Simulation summary

Formula; Space group; System; Theory; Remark; Result
Ni2AuAgSn4; C2/m; (010) surface, 10.2 Å film; BEEF-vdW; -; electron work function 4.64 eV
rhombohedral Al7InP2As6; R3m; point defect Si_P (next to 3 Al and 1 In), on 1 of 6 sublattice sites; r2SCAN; -; "lattice parameter a 4.025 Å; lattice constant c 78.77 Å; mean dopant-site bond length (CN = 4) 2.479 Å; relative change in volume per atom 0.480 %"
Pt2CuAl; P4/mmm; Ge substituting for Cu, 1 in 8; r2SCAN+D3(BJ)-ATM; -; substitutional energy 0.54 eV
rhombohedral AlSr; R-3m; -; PBEsol; -; formation energy -0.17 eV/atom
monoclinic PtSnTaS6; Cm; -; rVV10; -; computed energy band gap 0.00 eV
tetragonal LaBa8; I4/mmm; -; vdW-DF3-opt2; doubtful: it includes the strain energy of another functional's geometry; formation energy 0.10 eV/atom
Mn2Fe2Co3Ni9; Pmm2; Au substituting for Ni (site 7 of 9), 11.1% Au; r2SCAN; -; "lattice parameter a 3.616 Å; cell parameter along the b axis 3.586 Å; lattice constant c 14.31 Å; mean dopant-site bond length (CN = 12) 2.612 Å; relative change in volume per atom 4.697 %"
AlY3Se2; -; slab cut parallel to the (001) plane, around 13 Å in thickness, indices relative to the ordered structure's axes, outermost Y exchanged for Lu; HSE12s; -; electron work function 2.83 eV
monoclinic Cu4Ag2Ni; Cm; -; r2SCAN; -; volume 13.0 Å^3/atom
monoclinic Ti3ZrO8; Cm; -; HSE06; -; "D_calc 4.002 g/cm3; average nearest-neighbour interatomic distance 1.872 Å; lattice parameter a 12.48 Å; cell parameter along the b axis 3.794 Å; lattice constant c 6.654 Å; lattice parameter β (conventional cell) 107.1 °"
monoclinic Zn8Cu4Ag; C2/m; point defect Ag_Cu^{0}, calculated in a cell of 26 atoms; LDA; -; electronic density of states near the Fermi level (within about 0.4 eV) 0.205 states/eV per atom
ZrV2B2; I4/mmm; Ta substituting for V, 1 in 10; PBEsol; -; electronic density of states near the Fermi level (within about 0.4 eV) 0.509 states/eV per atom
monoclinic Zn9Mg2Ca; C2/m; (100) face, 8.5 Å thick layer; HSEsol; doubtful: it includes the strain energy of another functional's geometry; specific surface energy 1.07 J m-2
BaCa2Au2; Cmc21; Rb substituting for Ba, 1 in 6; GAM; doubtful: it includes the strain energy of another functional's geometry; substitutional energy 0.77 eV
Ag2CdSnTe4; Fmm2; -; r2SCAN; -; volume 33.9 Å^3/atom
tetragonal ZnPtIrZr; I-4m2; -; PBEsol; -; computed energy band gap 0.00 eV